Computed values

WC run on Na2PbBr4 (Cmmm) finished: mean electron effective mass = 0.55 m_e